[rVV10] rhombohedral Bi2Sb2S3Te3 (R-3m, #166) (remark: without LO-TO splitting): highest-frequency Γ mode without LO–TO splitting = 227 1/cm
[r2SCAN] tetragonal CsK2AsO4 (I-42m, #121), at 2.5 GPa (remark: without LO-TO splitting): highest-frequency Γ mode without LO–TO splitting = 805 1/cm
[optB86b-vdW] tetragonal YScIn2N4 (P4/mmm, #123) (remark: without LO-TO splitting): highest-frequency Γ mode without LO–TO splitting = 493 1/cm
[PBEsol] SnSi3O8 (Immm) (remark: without LO-TO splitting): highest-frequency Γ mode without LO–TO splitting = 911 1/cm
[r2SCAN] monoclinic ordered Sc0.5Ga0.5N (Cm, #8), +2% uniaxial strain along [010] (remark: without LO-TO splitting): highest-frequency Γ mode without LO–TO splitting = 700 1/cm
[HSE06] YAl2GaN4 (Pmm2) (remark: without LO-TO splitting): highest-frequency Γ mode without LO–TO splitting = 731 1/cm
[PET-MAD-S 1.6 (machine-learned potential)] trigonal TaNbCSn (P-3m1, #164) (remark: without LO-TO splitting): highest-frequency Γ mode without LO–TO splitting = 553 1/cm
[HSE06] tetragonal ZrSb2 (I4/mcm, #140) (remark: without LO-TO splitting): highest-frequency Γ mode without LO–TO splitting = 261 1/cm
[SOGGA] CaLaAuCu (F-43m) (remark: without LO-TO splitting): highest-frequency Γ mode without LO–TO splitting = 181 1/cm
[HSE06] rhombohedral AgGeP (R3m, #160) (remark: without LO-TO splitting): highest-frequency Γ mode without LO–TO splitting = 428 1/cm
[PET-OMat-S (machine-learned potential)] rhombohedral CdCu3O4 (R3m, #160) (remark: without LO-TO splitting): highest-frequency Γ mode without LO–TO splitting = 483 1/cm
[HISS] tetragonal Sc2CoIn (P4/mmm, #123) (remark: without LO-TO splitting): highest-frequency Γ mode without LO–TO splitting = 270 1/cm